First-principles data

crystal, symmetry, case, expt., method, remark, result
HfSi7C8, R3m, -, -, DFT (PBE), -, volume 11 Å³ per atom
Sc2Se2Te, -, "2D form, in-plane εxx = εyy = +3.6%", -, PBE+SOC, -, "hole mass (harmonic mean over directions) 0.180 m_e; energy relative to the unstrained cell 20.35 meV/atom; mean in-plane stress, positive in tension 3.068 N/m"
gamma-P3N5, Imm2, at 2 GPa, -, DFT (PBEsol), without LO-TO splitting, top optical phonon 1164 cm⁻¹
Ga3AlAs4, P-4m2, -1% biaxial strain in the (001) plane, -, DFT (PBEsol), -, volume 23 Å³ per atom
Ga6Al2PAs7, P3m1, -, -, DFT (PBE), -, hole mass (harmonic mean over directions) 0.153 m_e
Bi2Ge3Se3Te3, "C2/m, No. 12", -, -, optB88-vdW, doubtful: it includes the strain energy of another functional's geometry, energy of formation -0.2 eV per atom
Mo2S3Se, "P2/m, No. 10", -, -, r2SCAN+rVV10, doubtful: it includes the strain energy of another functional's geometry, energy of formation -1.0 eV per atom
MgS2SeZn2, "P3m1, No. 156", -3% equibiaxial strain in (0001), -, LAK, -, computed band gap 2.6 eV
Pt2Si3, "P63/mmc, No. 194", -, -, MACE-MPA-0 (machine-learned potential), -, volume 16 Å³ per atom
Ti2Ga2SnGe, P4mm, -, -, MACE-MPA-0 (machine-learned potential), -, volume 18 Å³ per atom
rubidium chloride, "Fm-3m, No. 225", using the KCl cell parameters, "unstrained RbCl (rock salt, Fm-3m): Poisson's ratio 0.299 (298 K, Hill average from single-crystal stiffnesses, ultrasonic pulse)", DFT (PBE), -, Poisson's ratio (Hill average) 0.348
CrN2W, "P3m1, No. 156", -, -, PET-OMat-S (machine-learned potential), doubtful: it relaxed to a cell whose proportions differ from the given one's by over 8%, energy of formation -0.4 eV per atom